Computed values

| crystal | symmetry | system | functional | remark | top zone-centre optical mode [cm^-1] |
|---|---|---|---|---|---|
| ZrTiGe2O8 | Immm | at 2.5 GPa | r²SCAN | without LO-TO splitting | 845 |
| PtAg2In | I-4m2, No. 119 | - | SevenNet-0 (machine-learned potential) | doubtful: it relaxed to a cell whose proportions differ from the given one's by over 8%; without LO-TO splitting | 153 |
| NaBeAs | P-6m2, No. 187 | same cell size and shape as NaBeP | DFT-LDA | without LO-TO splitting | 700 |
| SrHfIr2Al | I-4m2, No. 119 | - | GGA-PBEsol | without LO-TO splitting | 295 |